Calculated properties

We ran r²SCAN+U on ScCr(BO3)2(10-14) surface in R-3, no. 148 (on: cation) and found that its NH3 adsorption energy (ΔE_ads) at a cationic metal or metalloid center is -1.68 eV.

We ran r2SCAN on LuInO3(11-20) surface in P63cm, no. 185 and found that its NH3 adsorption energy (ΔE_ads) at a cationic metal or metalloid center is -1.07 eV.

When Ca5Y3Mn3Ti5O24(100) surface in P1, no. 1 is calculated with r²SCAN+U, the NH3 adsorption energy (ΔE_ads) at a cationic metal or metalloid center is -1.09 eV.

When Mn3WO6(01-12) surface in R-3, no. 148 (on: cation) is calculated with r²SCAN+U, the NH3 adsorption energy (ΔE_ads) at a cationic metal or metalloid center is -1.28 eV.

We ran r2SCAN on Lu3AlO6(110) surface in Cmc21, no. 36 (on: cation) and found that its NH3 adsorption energy (ΔE_ads) at a cationic metal or metalloid center is -1.08 eV.

We ran r2SCAN on SrNd2BeO5(210) surface in Pna21, no. 33 (remark: with the NH3 split) and found that its NH3 adsorption energy (ΔE_ads) at a cationic metal or metalloid center is -1.79 eV.